Calculated properties

Calculations on the H_{i}–N_{O} center in HfO2 in Pca2_1, no. 29 (charge +1, spin 1/2, on the O site with 3 Hf at a mean 2.10 Å, about C1 symmetry, nucleus: Hf with 6 O at 2.03 to 2.25 Å and 1 N at 2.22 Å, 2.22 Å from the atom with the most spin) with PBEsol on HSE06 geometries (remark: this charge is never the stable one; the electron may be partly the host's own) yield a net spin within the atom's Voronoi cell of -0.004 electrons.